Simulation summary

rhombohedral Rb3WO3F3 (R3, no. 146), As-for-O substitution, site fraction 1/9 by HSE → ΔE_sub 5.38 eV
orthorhombic Ca2VN3 (Cmc21, no. 36), Mo-for-vanadium substitution, site fraction 1/6 by HSE → ΔE_sub 2.11 eV
trigonal ordered Ta0.5Nb0.5WSe4 (P3m1, no. 156), vanadium-for-W substitution (site 2 of 2), site fraction 1/8 by optPBE-vdW (remark: doubtful: it includes the strain energy of another functional's geometry) → ΔE_sub -0.39 eV
monoclinic TiMo2Al8 (Cm, no. 8), Fe-for-Mo substitution (next to 12 Al), site fraction 1/10 by r²SCAN → ΔE_sub 1.07 eV
orthorhombic CaScCuSe3 (Cmcm, no. 63), Pt-for-Cu substitution, site fraction 1/6 by HSE (remark: doubtful: it includes the strain energy of another functional's geometry) → ΔE_sub 1.39 eV
LaY2Pd9 (P4/mmm), Cu substituting for Pd (site 2 of 4), 1 in 18 by r²SCAN → ΔE_sub 0.63 eV
tetragonal AgHg2AlS4 (I-42m, no. 121), In-for-Hg substitution, site fraction 1/8 by MACE-MPA-0 (machine-learned potential) → ΔE_sub -0.57 eV
orthorhombic Sn3Si4Ge7 (Imm2, no. 44), Pb-for-Si substitution (site 4 of 4), site fraction 1/8 by PET-OMat-S (machine-learned potential) → ΔE_sub 0.54 eV
rhombohedral VSnO2 (R-3m, no. 166), Bi-for-Sn substitution, site fraction 1/7 by GGA-PBEsol → ΔE_sub 0.75 eV
Ga7P3As3Sb (R3m), In substituting for Ga (site 5 of 7), 1 in 21 by GGA-PBEsol (remark: doubtful: it relaxed to a cell whose proportions differ from the given one's by over 8%) → ΔE_sub 0.27 eV
tetragonal FeGa4Al (I4/mcm, no. 140), In-for-Al substitution, site fraction 1/4 by r²SCAN (remark: doubtful: it includes the strain energy of another functional's geometry) → ΔE_sub 0.92 eV
hexagonal V4ZnGeC2 (P-6m2, no. 187), B-for-C substitution, site fraction 1/8 by mBEEF (remark: doubtful: it includes the strain energy of another functional's geometry) → ΔE_sub 0.73 eV